## first intermediate in the aqueous oxidation of the Si-Ge bond of Si(GeH3)(OH)F-GeH3 (a cluster model of SiGe) by HO2⁻, 3 further explicit waters, etchant at 1 mol/L, multistep oxidation; at this point: adduct
ωB97M-V/SMD//B3LYP-D4 results
Wiberg bond index of the Si–Ge bond to the leaving group: 0.84
IAO net charge q(Si) of the central atom: 1.31 e
partial charge on the leaving germanium from intrinsic atomic orbital analysis: 0.09 e

## second transition state in the aqueous oxidation of the Si-Ge bond of Si(OH)3-GeH3 (a cluster model of SiGe) by H2O2 with HCl, 3 further explicit waters, etchant at 1 mol/L, its parts already together, multistep oxidation; at this point: Ge-O forms, Si-Ge breaks, O-O breaks and H transfer
ωB97M-V/SMD//B3LYP-D4 results
Wiberg bond index of the Si–Ge bond to the leaving group: 0.64
IAO net charge q(Si) of the central atom: 1.64 e
partial charge on the leaving germanium from intrinsic atomic orbital analysis: 0.15 e